Computed values

compound; symmetry; system; method; remark; softest optical mode frequency at q = 0 (negative if unstable) [cm-1]
Hf4GaSe8; F-43m; -; SevenNet-0 (machine-learned potential); -; 34.57
CoNi2Cu2Al5; P4mm; -; HSE06; -; 90.14
V5CuC2; Immm; -; PBEsol; -; 107.1
Ge2SSe; -; sheet; PET-OMat-S (machine-learned potential); doubtful: it relaxed to a cell whose proportions differ from the given one's by over 8%; 74.68
CaTa7O9; P4/mmm; -; PBEsol; -; -124.3
CoNi2Pd; P4/mmm; -; PBEsol; -; 126.0
Cd7HgSeTe7; Pmm2; -; Stillinger-Weber (force field); -; 46.41
Ca2YO3; P-3m1; -; HSE06; -; 145.8
YSc2GaN4; Cm; -; PET-OMat-S (machine-learned potential); -; 97.41
Pt3Ag5; Cmmm; -; PBEsol; -; 80.13
TiSnPt2S8; P2/m; -; rVV10; -; -71.44
borazine (BNH2); -; external pressure of 1 GPa; PET-MAD-S 1.6+D3(BJ) (machine-learned potential); -; 58.99
Au5PbGe; P4/mmm; -; LDA; -; 41.80
GdBi2O4Cl; P4/mmm; -; MACE-MPA-0 (machine-learned potential); -; 54.63
Ag6AsPS8; Pm; -; PET-OMAD-S (machine-learned potential); -; 28.38
Ta4Ru5; I4/mmm; -; PET-OMat-S (machine-learned potential); -; 82.55
Be2Ge2P3Bi; C2; -; PET-MAD-S 1.6 (machine-learned potential); -; 96.64
Cs3LiPd2H4; Amm2; -; PET-MAD-S 1.6+D3(BJ) (machine-learned potential); -; -195.2
CO2; P42/mnm; external pressure of 1 GPa; PBEsol+D3; -; 114.2
Rh4IrPtAl6; P4/mmm; -; PET-OMat-S (machine-learned potential); -; 47.93
MgCs2SiTeSe3; Cm; -; PBEsol; -; 36.56
Pd5AuSn3; P63/mcm; -; PBEsol; -; -33.60
B2 AgSc; -; under biaxial strain of -1% in the (001) plane; PET-OMat-S (machine-learned potential); -; 159.5
NbSiC2; R3m; -; PET-OMat-S (machine-learned potential); -; 148.6
Ni6Cu2Zn; Fmmm; -; PET-OMat-S (machine-learned potential); -; 157.6
ReCr5; Cmmm; -; SevenNet-l3i5 (machine-learned potential); -; 105.5
ZrAgIn; P-62m; -; PET-MAD-S 1.6 (machine-learned potential); -; 44.64
SrGeSb2O8; C2/m; -; MACE-MPA-0 (machine-learned potential); -; -60.92
GeBi2Te4; I-4m2; -; MACE-MPA-0 (machine-learned potential); -; -89.48
Sr2CuGe; R3m; -; MACE-MPA-0 (machine-learned potential); -; 77.50
K2AlF6; P-3m1; -; SevenNet-0 (machine-learned potential); -; 84.19
Hf2Zr4RuSn2; Amm2; -; r2SCAN; -; 72.70